Calculations on the band of the O-H stretch of hydrogen-bonded OH bonded to Si (one mode per cell) at the reacting site after the step O-HfI3* + H2S → O-HfI2(SH)* + HI (earlier: HfI4 binds at O-H and loses I as HI) on α-cristobalite SiO2(101) with 4.9 single silanols per nm² (1.6 nm² cell) with rev-vdW-DF2 (remark: not checked against measurements; the product may have lower forms) yield an IR band intensity per simulation cell (electric field along the surface normal) of 220 km/mol. Calculations on the band of the O-H stretch of hydrogen-bonded OH bonded to Si (one mode per cell) at the reacting site after the step O-H* + HfCl4 → O-HfCl3* + HCl on Si(111) with a full monolayer of OH groups in on-top sites (cell covering 1.2 square nanometres) with GGA-PBEsol (remark: not checked against measurements; an idealized termination; the product may have lower forms; rough, from few k-points) yield an I_IR per cell (in-plane, x + y) of 1200 km/mol. Calculations on the band of the skeletal bend at CH bonded to two C and two Mo (one mode per cell) at the reacting site after the step Pt(MeCp)Me3 → Pt(MeCp)Me2* + Me* on bare molybdenum (110) substrate (cell covering 1.1 square nanometres) with r²SCAN+rVV10 (remark: not checked against measurements; other bonds also changed, which the equation doesn't show; the product may have lower forms) yield an IR band intensity per simulation cell (electric field along the surface normal) of 0.0 km/mol. Calculations on the band of the N-H stretch of hydrogen-bonded NH bonded to two Si (one mode per cell) at the reacting site after the step N-H* + SiMe3(NMe2) → N-SiMe3* + HNMe2 on NH2/NH-terminated β-Si3N4(10-10) (4.5 NH2 nm⁻², 4.5 NH nm⁻²) (cell covering 1.3 square nanometres) with r²SCAN+rVV10 (remark: not checked against measurements; the product may have lower forms) yield an IR band intensity per simulation cell (electric field along the surface normal) of 0.8 km/mol.